First-principles data

At the HSE06 level, ordered InSb0.25As0.75 (P-43m) shows a theoretical Eg of 0.24 eV.
At the PBE level, NiMo (P4/mmm) shows a density of states within about 0.2 eV of the Fermi energy of 1.105 states/eV per atom and a mean carrier speed at the Fermi energy of 3.801 10⁵ m/s.
According to PBEsol, a (001) film of HfO2 (about 10 Å thick) has a cell parameter a of 5.156 angstrom, a b lattice parameter of 5.271 angstrom, a mean nearest-neighbour distance of 2.026 angstrom and a thickness excluding van der Waals radii of 9.227 angstrom.
According to WC, a zinc atom occupying a silver lattice site (site 3 of 3) in Ag3Sb (Pmm2) (Zn doping level: 16.7%) has a density of states within about 0.4 eV of the Fermi energy of 0.332 states/eV per atom.